Calculated properties

With HSE06 hybrid DFT, we obtain for a neutral B vacancy (site 2 of 2) in InB4Sb5 (space group Cm) (30-atom cell, from the pure elements) (remark: doubtful: it includes the strain energy of another functional's geometry) an E_form of 0.70 eV.

Calculations on an indium-for-calcium substitution in CaSO4 (space group No. 88) (substituted fraction x = 1/8) with r²SCAN+D3(BJ) yield a total spin moment ms of the cell of 1 Bohr magnetons and a largest atomic spin magnetic moment of 0.412 Bohr magnetons.

With vdW-DF, we obtain for GaAlZnSe4 (space group No. 74) a formation energy per atom of -0.68 eV atom⁻¹.

Calculations on the (001) facet of GaAu6Mg5 (space group No. 71) (20.8 Å thick film) with DFT (PBEsol) yield a D(E) averaged from about 0.2 eV below to about 0.2 eV above EF of 0.270 states/eV per atom.

Calculations on a cobalt-for-titanium substitution in alpha-AuTi (substituted fraction x = 1/16) with HSE06 hybrid DFT (remark: doubtful: the cells may be in different spin or electronic states, so their differences needn't come from the stated change) yield a substitution energy E_sub of 1.18 eV.

With r²SCAN+SOC, we obtain for a rubidium-for-barium substitution in NiBa2SbO6 (space group No. 139) (substituted fraction x = 1/6) (remark: doubtful: the average over energy may be far from the value at the Fermi level itself, and can even change the other way) a D(E) averaged from about 0.4 eV below to about 0.4 eV above EF of 0.255 states/eV per atom.

Calculations on SnCd6O8 (space group No. 225) with SevenNet-l3i5 (machine-learned potential) yield a Voigt–Reuss–Hill shear modulus of 39.87 GPa, an aggregate Young's modulus Y (VRH) of 106.9 GPa, a c11 of 160.4 GPa, a c12 of 87.35 GPa, a c44 of 42.27 GPa and a ν_VRH of 0.341.

Calculations on a bromine-for-oxygen substitution (4-fold site) in 6H-Ta2Ba4O9 (space group No. 176) (substituted fraction x = 1/18) with vdW-DF2 yield a total spin moment ms of the cell of 1 Bohr magnetons.

With v2-sregTM, we obtain for a neutral Sb vacancy (site 1 of 2) in In2PSb (space group P-3m1) (36-atom cell) a D(E) averaged from about 0.4 eV below to about 0.4 eV above EF of 0.384 states/eV per atom.

With r²SCAN+D3(BJ), we obtain for the (010) facet of KGeF2Cl (space group No. 11) (11.7 Å thick film) a CBM depth below vacuum of 2.33 eV.

With r2SCAN meta-GGA, we obtain for Li2NiCu9 (space group P-3m1) a ρ_calc of 7.844 g/cm^3, a mean distance to the closest neighbouring atom of 2.510 Å, a lattice constant a of 5.051 Å, a lattice constant c of 6.175 Å, an average bond length from Li to its 12 closest atoms of 2.529 Å and an average bond length from Ni to its 12 closest atoms of 2.515 Å.

With HSE06 hybrid DFT, we obtain for Bi substituting for Sn in Cu10Sn3 (space group P63/m) (1 in 6) a D(E) averaged from about 0.4 eV below to about 0.4 eV above EF of 0.183 states/eV per atom.

Measurements on TiBaO3 (P4mm) find an electron affinity of 3.82 eV. With DFT (PBEsol), we obtain for the (001) facet of TiBaO3 (space group No. 11) (6.3 Å thick film) a CBM depth below vacuum of 1.47 eV.

With DFT-LDA, we obtain for Pu2Pd2In (space group P4/mbm) (remark: not the ground state) a volume per atom of 20.8 A^3/atom.

With BEEF-vdW, we obtain for the (010) facet of β-GaNaO2 (7.2 Å thick film) (remark: doubtful: it includes the strain energy of another functional's geometry) a surface energy per unit area of 1.08 J/m^2.

Calculations on a 2D slab of GaIn7Se8 (space group No. 160) (2-layer-thick film) with HISS yield a theoretical smallest direct gap of 2.151 eV.

Calculations on a sheet of Bi3SbS2Te4 (space group Pm) (1 layer) with r²SCAN+rVV10 (remark: doubtful) yield a valence band maximum below the vacuum level of 5.28 eV.

With r²SCAN+SOC, we obtain for PtY5S4 (space group No. 139) (remark: doubtful: it includes the strain energy of another functional's geometry) a formation energy per atom of -2.08 eV atom⁻¹.

With DFT (PBEsol), we obtain for a manganese-for-chromium substitution (site 1 of 2) in CrMoC2 (space group No. 164) (substituted fraction x = 1/8) a D(E) averaged from about 0.4 eV below to about 0.4 eV above EF of 0.463 states/eV per atom.

With r2SCAN meta-GGA, we obtain for a silicon-for-gold substitution in Au2Ti (space group No. 139) (substituted fraction x = 1/18) a D(E) averaged from about 0.4 eV below to about 0.4 eV above EF of 0.537 states/eV per atom, a spin polarization around the Fermi energy of 31.35 %, a total spin moment ms of the cell of 5.97 Bohr magnetons and a largest atomic spin magnetic moment of 0.820 Bohr magnetons.

With DFT (PBEsol), we obtain for PbZrSr2O6 (space group No. 146) an average electron effective mass of 0.50 m_e.

With DFT (PBEsol), we obtain for a neutral iodine monovacancy (1-fold site) in H2Pb3O3I2 (space group No. 2) (40-atom simulation cell) (remark: doubtful: the moment doesn't fit the electron count, so bands are partly filled on this k-mesh) a total spin moment ms of the cell of 0.872 Bohr magnetons and a largest atomic spin magnetic moment of 0.082 Bohr magnetons.

With r²SCAN+D3(BJ), we obtain for VMo2Se5Te (space group No. 8) a D(E) averaged from about 0.4 eV below to about 0.4 eV above EF of 0.218 states/eV per atom, a spin polarization around the Fermi energy of -24.24 % and a largest atomic spin magnetic moment of 0.906 Bohr magnetons.

Calculations on SnFr2I4 (space group No. 139) with r2SCAN meta-GGA yield a formation energy per atom of -1.37 eV atom⁻¹.

Calculations on a hydrogen-for-oxygen substitution in SnLa3O2 (space group No. 139) (substituted fraction x = 1/10) with r2SCAN meta-GGA yield a substitution energy E_sub of 5.65 eV.

Calculations on a neutral Al-on-Sb antisite (site 2 of 2) in In5AlP4Sb2 (space group P3m1) (36-atom cell) with r2SCAN meta-GGA yield an average outward relaxation of the first-neighbor shell around the defect of -0.151 Å and a maximum host-atom displacement Δr_max of 0.211 Å.

With PET-OMAD-S (machine-learned potential), we obtain for TaGeSb (space group No. 129) a min. optical phonon freq. at Γ (imag. as negative) of 92.97 cm^-1.

Calculations on Au4Co3Sc2 (space group No. 69) with BEEF-vdW yield a D(E) averaged from about 0.4 eV below to about 0.4 eV above EF of 0.725 states/eV per atom, a spin polarization around the Fermi energy of -35.88 % and a largest atomic spin magnetic moment of 1.485 Bohr magnetons.

With r2SCAN meta-GGA, we obtain for a neutral oxygen monovacancy in MnCsO6At (space group No. 149) (27-atom simulation cell) an average outward relaxation of the first-neighbor shell around the defect of 0.160 Å and a maximum host-atom displacement Δr_max of 0.580 Å.

Calculations on TaTiO4 (space group No. 13) with r²SCAN+rVV10 yield a volume per atom of 11.1 A^3/atom.

With r2SCAN meta-GGA, we obtain for a neutral phosphorus monovacancy in LaPSe (space group No. 62) (pure-element reservoirs, 24-atom supercell) an E_form of 1.00 eV.

Calculations on a neutral Te vacancy (site 2 of 2) in Zr2Te (space group C2/m) (36-atom cell, Zr-rich) with DFT-LDA (remark: doubtful: it includes the strain energy of another functional's geometry) yield an E_form of 1.94 eV.